Calculated properties

With r²SCAN, we obtain for a W$_{\mathrm{In}}$-Li$_{\mathrm{Zn}}$ pair in InGaZnO$_4$ (space group P2/m) (with its cations ordered, in its lowest form at each charge) (remark: not checked against measurements) a lowest principal value of the elastic dipole (positive if it expands the crystal) (charge +2, Fermi level at the valence band top) of -7.5 eV, a middle principal value of the elastic dipole (positive if it expands the crystal) (charge +2, Fermi level at the valence band top) of 2.5 eV and a highest principal value of the elastic dipole (positive if it expands the crystal) (charge +2, Fermi level at the valence band top) of 11.5 eV.
Calculations on O-deficient Si-doped monoclinic HfO$_2$ (P21/c), 3.12% of cations replaced by Si and 3.12% of O sites vacant without charge compensation (stress-free, one quasi-random Hf31SiO62 cell) with GGA-PBEsol (remark: not checked against measurements) yield a shortest edge of the pseudocubic cell of 5.109 Å, a middle edge of the pseudocubic cell of 5.149 Å and a longest edge of the pseudocubic cell of 5.284 Å.
Calculations on the gas-phase silylation Cu(hfac)(vtms) + SiH4 → Cu(SiH3)(vtms) + Hhfac (Hhfac: hexafluoroacetylacetone (enol), hfac: hexafluoroacetylacetonate, vtms: vinyltrimethylsilane, SiC5H12) with ωB97X-D3(BJ) yield a reaction entropy at 298 K and 1 bar of 67.6 J/(mol K) and a zero-point contribution to the reaction enthalpy of 7.3 kJ/mol.
Calculations on slip by 1/2[1-10] on (111) in Al (space group Fm-3m) with r²SCAN yield a slip vector length of 2.825 Å.
With DD-r2SCAN, we obtain for As on Si's site next to C on Si's site in diamond cubic Si (space group Fd-3m) (in its lowest form at each charge) a relaxation volume (charge -1, Fermi level at the valence band top) of -16.3 Å³, a relaxation volume (charge -1, Fermi level at the conduction band bottom) of -13.6 Å³, a slope of the formation energy with tensile biaxial strain in the (001) plane (charge -1, Fermi level at the valence band top) of 127 meV/%, a slope of the formation energy with tensile strain under uniaxial stress along [110] (charge -1, Fermi level at the valence band top, minimum over orientations) of -15 meV/% and a slope of the formation energy with tensile strain under uniaxial stress along [110] (charge -1, Fermi level at the valence band top, maximum over orientations) of 134 meV/%.
With r2SCAN+rVV10, we obtain for CF$_2$ precursor or reactant on a fluorinated hexagonal wurtzite ZnO(10$\bar{1}$0) surface with 11.9 fluorine atoms per nm² (coverage 0.75 per nm², reacted: split into CF (on O and Zn) and F (on Zn), 1 C-F bond opened) (remark: not checked against measurements; the surface is metastable, as it has a lower form; other products may be lower) a reactive adsorption energy from the gas (negative if exothermic) of -2.44 eV.
Calculations on an isolated Co⁰–Nb⁰ atom pair (lowest electronic state found, classical scattering by the repulsive part of the potential, by centre-of-mass energy) with scalar-relativistic PBE0 (remark: not checked against measurements) yield a momentum-transfer cross section (at 100 eV) of 3.56 Å², a momentum-transfer cross section (at 300 eV) of 2.33 Å², a momentum-transfer cross section (at 1000 eV) of 1.35 Å² and a momentum-transfer cross section (at 3000 eV) of 0.717 Å².
Calculations on solid Ti(C10H18P3)2 (C10H18P3 has SMILES CC(C)(C)c1p[p-]c(C(C)(C)C)p1) (molecular crystal, space group C2221, 2 formula units per primitive cell, an ordered model of a disordered crystal) with r2SCAN+rVV10//rev-vdW-DF2 (remark: the same calculation in rev-vdW-DF2 missed its lab check on differences between like compounds) yield a static sublimation energy (no vibrations) of 153.8 kJ/mol and a sublimation enthalpy at 298 K (estimated as the static energy minus 2RT) of 148.9 kJ/mol.
Calculations on a Cl atom (in ClSn; bonded to Sn, and to 2 Cu of the surface) of reacted SnCl4 (split into Cl2Sn (on Cu) and 2 × Cl (on Cu)) on clean Cu(111) surface (coverage 1.14 per nm²) with r2SCAN on r2SCAN+rVV10 geometries (remark: other products may be lower) yield a Bader charge of Cl (ground state) of -0.58 e, a Bader charge of Cl (with the core hole, counting its charge) of -0.04 e and an adsorbate's gain of Bader electrons with the core hole (which overstates the charge transfer) of 0.66.
Calculations on anatase TiO$_2$ co-doped with 1 Al on Ti and 1 Cl on O sites per 8 formula units (lowest arrangement found, stress-free, space group P1, the ideal anatase cell's axes a ≤ b, single domain at 0 K and fixed strain) with r2SCAN+rVV10 with PBEsol's Born charges and ε∞ (remark: this method missed its lab check; the cell is polar, so this may be a frozen ferroelectric's response) yield a mean static permittivity of 41.8, a static permittivity along a of 40.4, a static permittivity along b of 55.9 and a static permittivity along c of 28.9.
With LDA, we obtain for rock salt Ga0.75Sc0.25N with compensating vacancies on 2.08% of the cation sites and compensating vacancies on 2.08% of the N sites (stress-free, one quasi-random Ga35Sc12N47 cell) a lattice constant a of 4.261 Å.
Calculations on polar orthorhombic (Pca21) Hf0.5Zr0.5O2 with La on 6.25% of the cation sites, Ga on 6.25% of the cation sites and compensating vacancies on 3.12% of the O sites (stress-free, one quasi-random Hf14Zr14La2Ga2O62 cell) with GGA-PBEsol yield a mean static permittivity (at fixed strain) of 24.4, a static permittivity along the long axis a (at fixed strain) of 22.5, a static permittivity along b (at fixed strain) of 24.7 and a static permittivity along the polar axis c (at fixed strain) of 26.1.
With ωB97M(2)//PBE0-D3(BJ), we obtain for the gas-phase reaction Ti(iBu)Cl3 → TiCl3 + iBu a bond dissociation enthalpy at 298 K of 218.6 kJ/mol.
Calculations on H migration by the interstitial mechanism in Pt (space group Fm-3m) (no tunneling, under 1 bar of H2, as if the solution stayed dilute and no compound formed) with PBEsol + harmonic transition-state theory on rescaled r2SCAN geometries and vibrations (remark: the same calculation in r2SCAN missed its lab check on activation energies; run without spin, though r2SCAN would give the crystal moments; rough, as the barrier is comparable to kT) yield a log10 of the permeability in atoms/(m s) (100 °C) of 11.9, a log10 of the permeability in atoms/(m s) (400 °C) of 15.2 and a log10 of the permeability in atoms/(m s) (800 °C) of 16.8.
With r2SCAN-D4//ωB97X-D3(BJ), we obtain for gaseous ScMe3 (name: trimethylscandium) (remark: not checked against measurements) a vertical ionization energy of 8.32 eV, an adiabatic ionization energy of 7.83 eV, a vertical electron affinity of 0.56 eV, an adiabatic electron affinity of 0.75 eV and an anion vertical detachment energy of 0.81 eV.
Calculations on Ge (Fd-3m) with B on 1.56% of the Ge sites (6.8×10²⁰ cm⁻³) (periodic array of neutral dopants, at the undoped r2SCAN lattice, no spin-orbit coupling, conduction band edge taken at L) with HSE06 on r2SCAN geometries (remark: this method missed its lab check) yield a rise of the absorption edge of 0.547 eV, an optical effective mass of the holes of 0.292 m_e and a unscreened plasma energy of 1.80 eV.